rev-vdW-DF2 gives the band of the symmetric N-H stretch of weakly hydrogen-bonded NH2 bonded to Hf and Si (2 modes per cell) at the reacting site after the step N-HfCl3* + N2H4 → N-HfCl2(NHNH2)* + HCl (earlier: HfCl4 binds at N-H and loses Cl as HCl) on β-Si3N4(0001) with 6.0 NH2 and 6.0 NH per nm² (1.5 nm² cell) (remark: the product may have lower forms) an average length of the bonds undergoing the stretching vibration of 1.028 Å.
PBEsol ΔSCF on r²SCAN+rVV10 geometries gives a C atom (bonded to H, C and N; one of 2 alike) of intact adsorbed imidazole on dried amorphous SiO$_2$ substrate with exposed, strained silicon sites and 1.4 × 10¹⁴ free OH groups per cm² (areal coverage of 0.69 per square nanometer) (remark: not checked against measurements; one small patch, and a learned potential made the glass; the surface is metastable, as it has a lower form) a core-level C 1s binding-energy shift (relative to C bonded to H, C and N in gaseous imidazole, a mean over 2 such atoms) of 1.50 eV.
RPBE on r²SCAN geometries predicts that Pd on Nb's site in amorphous NbN (mean over sites) (remark: not checked against measurements; a learned potential made the glass) has an energy of substitution with Pd and Nb chemical potentials taken from the bulk elements of 2.15 eV.
r²SCAN predicts that ordered Cl-for-N substitution (1 per 8 N sites) in TiN (Fm$\bar{3}$m, no. 225) (neutral Ti8N7Cl cell of symmetry Fm-3m, in tension along [100], other stresses relaxed) has a true stress σ at a tensile strain of 1% of 4.65 GPa, a true stress σ at a tensile strain of 2.5% of 10.6 GPa, a true stress σ at a tensile strain of 5% of 17.8 GPa, a true stress σ at a tensile strain of 7.5% of 22.2 GPa, a true stress σ at a tensile strain of 10% of 24.4 GPa and a true stress σ at a tensile strain of 12.5% of 25.7 GPa.
r²SCAN+rVV10 predicts that Pca2₁ ZrO$_2$ with 6.25% Y on cation sites and 3.12% Cl on anion sites (fully relaxed, one Zr$_{30}$Y$_2$O$_{62}$Cl$_2$ SQS, uniform shift-across (SA) switching path through Pbcm, O passing through the cation planes) (remark: this method missed its lab check; real films switch at far lower fields) has an intrinsic coercive field from the maximum slope of the switching path, forward of 12.0 MV/cm and an intrinsic coercive field from max. dE/dP along the path, backward switching of 11.8 MV/cm.
rev-vdW-DF2 predicts that Ir(c-C(CH$_2$CH$_2$)CHCHCHCH)* → Ir* + c-C(CH$_2$CH$_2$)CHCHCHCH* on Ir(100) (remark: this method missed its lab check; an adsorbate's ring lies on the surface, and has nearly left its metal; the surface itself rearranges; the barrier may be far too high, as the path may not begin at the reactant's lowest pose; only an estimate, as no saddle converged) has an E$_{TS}$ − E$_{IS}$, with the adsorbed reactant as initial state of 0.68 eV.
optB88-vdW//rev-vdW-DF2 gives the surface reaction AlCl3(ads) → AlCl2(ads) + Cl(ads) on Al/Rh-terminated RhAl(110) with 15.8 Rh adatoms per nm² (slab cell with a surface area of 1.01 nm²) (remark: the same calculation in rev-vdW-DF2 missed its lab check on clean surfaces' barriers; the clean surface's value is doubtful) a change in apparent activation energy relative to the clean surface, both measured from the gas phase of -0.33 eV.
ωB97M-V//ωB97X-D3(BJ) predicts that gaseous SbCl2(OiPr) (name: dichloro(isopropoxo)antimony) (remark: not checked against measurements) has a vertical ionization energy of 10.32 eV, an electron affinity (adiabatic) of 1.49 eV and a vertical photodetachment energy of the anion of 3.37 eV.
r²SCAN predicts that F diffusion along the coincidence interface of Cu(111) with N-terminated TiN(111) (matched at 4:3 surface cells, rotated by 30°, TiN strained by -2.4% and -2.4%) (remark: this method missed its lab check; an idealized interface; some host atoms leave their sites in the lowest form) has a barrier to interstitial diffusion of F along [$\bar{1}$01] of 0.43 eV and a barrier to interstitial diffusion of F along [1$\bar{2}$1] of 0.43 eV.
r²SCAN+rVV10 gives a vacuum-separated ZrO$_2$ (101) slab containing 12 cation planes and constructed from the non-centrosymmetric orthorhombic structure (space group Pca2_1) (polar c axis, bare surfaces, positive and negative faces defined by the polarization before relaxation) (remark: this method missed its lab check; the film left that phase as it relaxed, and what it became depends on the search) an expansion (+) or contraction (−) of the 7–8 cation layer spacing relative to bulk (numbering starts at the face the polarization points toward) of -13.6 %, an expansion (+) or contraction (−) of the 8–9 cation layer spacing relative to bulk (numbering starts at the face the polarization points toward) of 14.1 %, an expansion (+) or contraction (−) of the 9–10 cation layer spacing relative to bulk (numbering starts at the face the polarization points toward) of -16.5 %, an expansion (+) or contraction (−) of the 10–11 cation layer spacing relative to bulk (numbering starts at the face the polarization points toward) of 20.5 % and an expansion (+) or contraction (−) of the 11–12 cation layer spacing relative to bulk (numbering starts at the face the polarization points toward) of -27.1 %.
r²SCAN ΔSCF on r²SCAN+rVV10 geometries predicts that an F atom (bonded to Si) of intact adsorbed SiF2 on hydroxylated ($\bar{1}$11) surface of monoclinic HfO$_2$ with 2.3 terminal and 2.3 bridging OH groups per nm² (areal coverage of 0.76 per square nanometer) (remark: not checked against measurements) has a F 1s binding energy shift relative to F bonded to Si in gas-phase SiF$_2$ of -2.10 eV, an initial-state contribution to the fluorine 1s chemical shift from fluorine bonded to silicon in SiF$_2$ vapour of -0.75 eV and a final-state relaxation contribution to the F 1s chemical shift from fluorine bonded to silicon in the free SiF$_2$ molecule of -1.35 eV.
rev-vdW-DF2 gives the reaction 4 TiCpCl3(g) + 30 H2(g) → Ti(s) + 3 TiCl4(g) + 20 CH4(g) (remark: this method missed its lab check, putting depositions too far uphill) a reaction energy from total electronic energies of -18.97 eV, a Gibbs reaction energy at 200 °C, all gases at 1 bar each of -9.32 eV, a Gibbs reaction energy at 300 °C, all gases at 1 bar each of -8.24 eV and a Gibbs reaction energy at 400 °C, all gases at 1 bar each of -7.05 eV.